Simulation summary

unsupported 6-cation-layer (010) slab cleaved from ferroelectric o-Hf₀.₅Zr₀.₅O₂ (Pca21), polar axis c, alternating Hf and Zr cation planes, 2×1 surface supercell, unpassivated, 1 Sr_Hf + 1 V_O per 53 Å² cell, dopants in the middle layers
functional: r2SCAN+rVV10
remark: not checked against measurements; includes a lasting rearrangement of the host; includes a rearrangement of a face
solution energy (taking up rock-salt SrO and giving off monoclinic HfO2): 0.007 eV per Sr
magnitude of the change on doping in the vacuum-level step: 1.29 eV